Calculated properties

formula  symmetry  case  method  remark  ²⁹Si Fermi contact term [MHz]  ²⁹Si anisotropic hyperfine parameter b (with A∥ = a + 2b) [MHz]
4H-SiC  P63mc  F on C's site next to Si on C's site, 4H polytype, charge 0, spin 1/2, on the quasi-cubic site of C and the quasi-cubic site of C, about C1 symmetry, nucleus: Si with 4 Si at 2.17 to 2.21 Å, part of the defect, 3.51 Å from the atom with the most spin  PBEsol on HSE06 geometries  the isotropic part lacks core polarization  -12.7  -2.15